O vacancy with one H inside, in amorphous InWO (cation ratio In:W = 14:1), averaged over sites by DFT-HSE06 (remark: a learned potential made the glass; not checked against measurements; only 6 of 12 sites gave a value; in r2SCAN it would probably ionise first at most sites) → minimum one-step migration barrier of H from a metal cation to a lattice oxygen, giving OH, in the +1 charge state 1.37 eV